First-principles data

When As on an interstitial site at the Shockley partial with a 90° angle between Burgers vector and dislocation line in Si [Fd-3m] (Burgers vector 1/6⟨112⟩, line along ⟨110⟩, glide plane (111), core structure: glide set, with the double-period reconstruction, one defect per 15.4 Å of line) is calculated with r2SCAN meta-GGA (remark: this method missed its lab check; the core shifts or is rebuilt, so it depends on the defects' spacing), the dislocation binding energy for a Fermi level 0.07 eV above the valence band maximum, positive if attractive is 2.70 eV and the dislocation binding energy for a Fermi level 0.59 eV above the valence band maximum, positive if attractive is 2.86 eV. When the reaction of the OH⁻ anion with SiF3–Ge(SiH3)3 (model compound for SiGe) that cleaves the Si–Ge linkage in water (with 3 extra explicit water molecules and 1 M etchant, via an associative route) is calculated with ωB97M-V/SMD//B3LYP-D4 (remark: this method missed its lab check), the electronic energy of INT1 (adduct) relative to the isolated reactants is -154.3 kJ mol⁻¹, the electronic energy change from the isolated reactants to transition state 2 (Si-Ge bond dissociation) is -125.7 kJ mol⁻¹, the electronic energy of the bond-cleaved second intermediate (new substituent at the center) measured from the reactants at infinite separation is -134.7 kJ mol⁻¹, the TS3 electronic energy referenced to the free reactants (Si-O bond-forming step) is -130.3 kJ mol⁻¹, the electronic energy of the third intermediate relative to the separated reactants, with the bond broken and a new group on the center is -149.8 kJ mol⁻¹ and the ΔEel(TS4, H transfer) vs. separated reactants is -139.7 kJ mol⁻¹. We ran PBEsol ΔSCF on HSE06 geometries on a Hf atom (bonded to 6 O at 2.02 to 2.24 Å; 2.1 Å from the defect's centre; 4.0 Å into the monoclinic HfO2 from the interface) at an O vacancy (charge -1; spin moment 1 μB; 2.5 Å into the monoclinic HfO2 from the interface) in a stack of monoclinic HfO2(001) on amorphous SiO2 (remark: atoms' shifts narrowly missed their lab check; one small model of the interface; the mean of any spin-split line; includes a move of the unpaired electrons, which photoemission may not show; the frozen core made Hf's shifts 21% too large in test molecules) and found that its Hf 4f CLS vs. the average BE in the defect-free m-HfO2 interior is -1.38 eV. When the reactant complex of the gas-phase ligand exchange Cu(P(CH3)3)(acac) + AlCl3 → Cu(P(CH3)3)Cl + Al(acac)Cl2 (singlet; acac: acetylacetonate) is calculated with ωB97M-V//ωB97X-D3(BJ) (remark: not checked against measurements), the relative enthalpy at 298 K (vs. separated reactants) is -214.1 kJ mol⁻¹. When an O atom (bonded to 2 In and 2 Zn; 2.54 Å from the defect) at an O vacancy holding two H (charge +2; as one H on metal and a hydroxyl; the missing O was bonded to 3 In and 1 Zn; nearest metals In at 2.2 Å, In at 2.4 Å, Zn at 2.5 Å, In at 3.1 Å and In at 3.2 Å) in non-crystalline In–Ga–Zn oxide with [In]:[Ga]:[Zn] = 1:3:6 is calculated with r2SCAN meta-GGA (remark: such values missed their lab check; a learned potential made the glass), the C_Q(¹⁷O) is -2.51 MHz and the asymmetry parameter η of the electric field gradient tensor is 0.85. When the band of the symmetric Ti-O stretch of O bonded to three Ti (the lower in wavenumber of 2 such; 11 modes per cell) on TiN(111), with a full layer of O in the places of the next N (lateral cell size 0.9 nm²) is calculated with rev-vdW-DF2 (remark: such values missed their lab check in r2SCAN+rVV10; an idealized termination), the harmonic vibrational frequency (intensity-weighted average) is 536 cm^-1. We ran HISS on interstitial H near the interface of pseudomorphic Si on Si0.75Ge0.25(001) (Δz = 6.8 Å into Si from interface 1, 2 Si bonded in the +1 state, 1 Si in the -1 state) (remark: one site in one model; its depth differs with its charge; the same calculation in HSE06 missed its lab check) and found that its +1/-1 CTL relative to the Si0.75Ge0.25 VBM is 0.83 eV. When an In atom (neighbours O at 2.05, 2.08, 2.11, 2.13 and 2.33 Å; nearest metal Ga at 2.99 Å; 3.94 Å from the defect) at interstitial H (charge +1; as a hydroxyl; nearest metals In at 2.4 Å, In at 2.6 Å, In at 2.6 Å, In at 2.8 Å and In at 2.9 Å) in amorphous indium gallium oxide with an atomic In:Ga ratio of 3:1 is calculated with HSE06 on r2SCAN geometries (remark: such values missed their lab check, which had only other elements; a learned potential made the glass), the ¹¹⁵In quadrupolar coupling constant C_Q is 214 MHz and the asymmetry parameter η of the electric field gradient tensor is 0.53. We ran r2SCAN-D4//ωB97X-D3(BJ) (ωB97X-V for some structures) on the reactant complex of the gas-phase reaction Mo(N(CH3)2)4 + cyclo[NHSiH2NHSiH2] → Mo(cyclo[NSiH2NHSiH2])(N(CH3)2)3 + HN(CH3)2 (singlet; second reactant: a molecular model of a silazane ring of two Si; surface modeled: silicon nitride) (remark: not checked against measurements; a structure keeps a stray imaginary mode) and found that its relative enthalpy at 298 K (vs. separated reactants) is -32.9 kJ mol⁻¹. When AlN (P63mc) with Ge on 2.78% of the Al sites (1.3×10²¹ cm⁻³) (periodic array of neutral dopants, at the undoped r2SCAN lattice, no spin-orbit coupling) is calculated with HSE06 on r2SCAN geometries (remark: not checked against measurements), the total moment μ_tot per dopant is 1 μB, the magnetisation projected onto the Ge atom is 0.25 μB and the mag. moment on the atoms bonded to Ge is 0.44 μB. When monolayer HfOBr2 in the NbOI2 structure (lowest form kept from a search in a 1×1 cell, on the polar form's lattice, space group Pmma) is calculated with r2SCAN+rVV10 (remark: not checked against measurements; it has no polar well; only roughly relaxed, and may have returned to the polar or another known form), the energy referenced to the polar configuration is -13.00 meV per 8-atom cell, the unsigned electrostatic potential step across it is 0.00 V and the thickness between the outermost atomic planes is 3.78 Å. When subsurface interstitial S under the Si-terminated hexagonal MoSi2(10-11) surface (1.4 S atoms/nm², most stable site up to 2.15 Å deep) is calculated with rev-vdW-DF2 (remark: a host atom moved far off its site; metastable, as a structure with a displaced host atom lies over 1 eV lower), the height h of S above the top atoms of the bare surface is -2.52 Å, the d_min(S–Mo) is 2.25 Å, the d_min(S–Si) is 2.27 Å and the S Bader charge is -1.27 e.